compound, symmetry, theory, mixing energy relative to Rh3P3I5Cl and Ir3P3I5Cl in the P31m structure [meV atom⁻¹]
IrRh2P3I5Cl, Cm, HSE06+D3(BJ), -1.639